AlFeLa2O6 (R32, No. 155) by DFT-r2SCAN -> formation energy -3.2 eV/atom
Ta2SrO4 (Pbcm, No. 57) by DFT-HSE06 -> formation energy -2.7 eV/atom